{"compound": "Nb2InC MAX phase", "space_group": "No. 194", "method": "DFT-LDA", "volume per atom [Å³/atom]": 15}
{"compound": "hexagonal TiNbFe3Al", "space_group": "No. 186", "method": "DFT (r2SCAN)", "volume per atom [Å³/atom]": 14}